First-principles data

Ta-Ru-Bi compound TaRuBi (F-43m) by PBEsol+DMFT → theoretical Eg 0.45 eV
hafnium vanadium iridium oxide Hf₂VIrO₈ (Cmm2), lattice parameters set to Hf₂NbIrO₈ values by DFT-r2SCAN → theoretical Eg 0.40 eV
SiC (P-6m2), -1% uniaxial strain along [11-20] by DFT-HSE06 → theoretical Eg 2.64 eV [expt.: unstrained SiC (4H, P63mc): band gap 3.26 eV (300 K)]
Mg-Ti-Rh compound Mg₃TiRh₄ (P4/mmm) by HISS → theoretical Eg 0.00 eV
zirconium platinum germanide ZrPtGe (F-43m), at a pressure of 4.5 GPa by DFT-HSE06 → theoretical Eg 1.66 eV
ordered Mg₀.₃₇₅Cd₀.₁₂₅Zn₀.₅Se (P3m1) by DFT-HSE06 → theoretical Eg 2.13 eV
strontium nickel gallium germanide SrNiGaGe₂ (I4mm) by BEEF-vdW → theoretical Eg 0.00 eV
AsCu₃SSe₃ (R3m), at a pressure of 2 GPa by DFT-r2SCAN → theoretical Eg 0.00 eV
scandium carbide Sc₂C (Fd-3m), lattice parameters set to Hf₂C values by MS-PBEl → theoretical Eg 0.00 eV
sodium silicide NaSi (P3m1) by HSEsol → theoretical Eg 0.00 eV
indium lead iodide In₂PbI₄ (C2/m) by BEEF-vdW → theoretical Eg 1.73 eV
calcium zinc hafnium oxide CaZnHf₂O₆ (Imm2) by DFT-HSE06 → theoretical Eg 5.04 eV
In3AlN3Sb (R3m) by DFT-HSE06 → theoretical Eg 0.00 eV
ordered Sc₀.₆₂₅Al₀.₃₇₅N (Immm) by DFT-HSE06 → theoretical Eg 1.54 eV
Mg2SiO4 (P-3m1), +3.6% uniaxial strain along [11-20] by DFT-HSE06 → theoretical Eg 6.55 eV [expt.: unstrained Mg2SiO4 (forsterite, Pnma): band gap 8.4 eV (single crystal)]
Rh-Pt-Sn compound RhPt₂Sn (P4/mmm), under uniaxial strain of +2.4% in the [110] direction by DFT-PBEsol → theoretical Eg 0.00 eV
O (P3221) by RS-DDH → theoretical Eg 8.87 eV
C₂INO (P-1) by r2SCAN0 → theoretical Eg 4.47 eV
Sc-Zn-In compound Sc₂ZnIn (P4/mmm) by DFT (LDA) → theoretical Eg 0.00 eV
radium telluride RaTe₃ (P-42₁m) by PBEsol+SOC → theoretical Eg 0.68 eV
double perovskite La₂MgO₆Ti by DFT-HSE06 → theoretical Eg 5.01 eV
La₂SbSe (C2/m) by HISS → theoretical Eg 0.00 eV
Hf₃SSe₂Te₃ (P3m1), under biaxial strain of -1.5% in the (0001) plane by HSE06+D3(BJ) → theoretical Eg 0.00 eV
Sr2TaNO3 (Cmcm), -2.4% biaxial strain in the (010) plane by DFT-HSE06 → theoretical Eg 1.84 eV